Within r2SCAN meta-GGA, an In atom (bonded to 5 O; to 6 O without the defect; 2.81 Å from the defect) at an O vacancy holding one H (charge +1; as H on metal; the missing O was bonded to 4 In; nearest metals In at 2.0 Å, In at 2.3 Å, In at 2.4 Å, In at 2.8 Å and In at 4.0 Å) in In2O3 in the amorphous state (remark: such values missed their lab check, which had only other elements; a learned potential made the glass) is found to have a ¹¹⁵In quadrupolar coupling constant C_Q of 314 MHz and an asymmetry parameter η of the electric field gradient tensor of 0.52.